First-principles data

Task: estimate the PBEsol + Landauer transport result for the bcc Mo(110) / L12 Ni3Si(111) junction (from bottom to top, interface supercell of 12:4 surface cells, strain no more than 2.5%, close-packed rows 7° off those of the crystal before) (remark: the same calculation in r2SCAN missed its lab check on sharp joins of pure metals; an idealized interface).
Answer: resistance-area product 5.49 fΩ m², mean electron reflection probability for incidence from the lower Mo 89.1 %, mean electron reflection probability for incidence from the upper Ni₃Si 53.9 % and area-normalised Landauer conductance, G/A 0.1303 ×10¹⁵ S/m²

Task: estimate the LAK + Landauer transport result for the Σ17 (223)[1-10] symmetric tilt grain boundary in bcc W (remark: the same calculation in r2SCAN missed its lab check).
Answer: resistance-area product 1.54 fΩ m², mean electron reflection probability 53.0 % and area-normalised Landauer conductance, G/A 0.3434 ×10¹⁵ S/m²